Simulation summary

Al2WO6 (P-31m), at 10 GPa by DFT (r2SCAN) -> calculated direct band gap 3.368 eV
CuHg$_2$AlTe$_4$ (No. 8) by DFT (r2SCAN) -> mass per unit volume 6.667 g/cm3, mean nearest-neighbour (NN) spacing 2.651 Å, lattice parameter a 16.52 Å, unit-cell parameter b 4.428 Å, c-axis lattice parameter 7.656 Å, conventional-cell β 116.9 °
CaPdAg$_4$ (No. 216), -1% biaxial strain in the (111) plane by DFT (r2SCAN) -> lowest ω$_{opt}$(Γ) (< 0 if imaginary) 31.46 cm-1
La6P4TeSe (C2/m) by PET-OMat-S (machine-learned potential) -> polycrystalline transverse sound velocity 2.580 km s⁻¹, Debye characteristic temperature from elastic data 278.9 K